Calculated properties

compound	symmetry	case	theory	result
trigonal Ga2In4N3As3	No. 156	+2.25% biaxial strain parallel to (0001), zero out-of-plane strain	DFT-HSE06	calculated E_g 0.00 eV
trigonal Co8TaW2Ti	No. 156	-	DFT-PBEsol	total magnetic moment per atom 0.16 Bohr magnetons per atom
Mn5CoIn6	Immm	-	HSE12s	total magnetic moment per atom 1.88 Bohr magnetons per atom
PtVMoS6	Cm	-	DFT-HSE06	calculated E_g 0.00 eV